formula & symmetry & system & theory & remark & result \\
\hline
tetragonal Cu$_5$Co$_3$ & P4/mmm & - & PBEsol & - & shear modulus μ 73 GPa; tensile modulus 193 GPa \\
SrW2O6 & P4/mmm & - & r2SCAN & - & cell volume per atom 13.1 Å³/atom \\
trigonal IrSc$_2$Ni$_3$Ba$_6$O$_{18}$ & P3m1 & - & r²SCAN+U & - & ΔH$_f$ -2.37 eV/atom \\
Sc4C3 & I-43d & (211) surface & r2SCAN & may be polar & E$_{surf}$ 1.96 J/m2 \\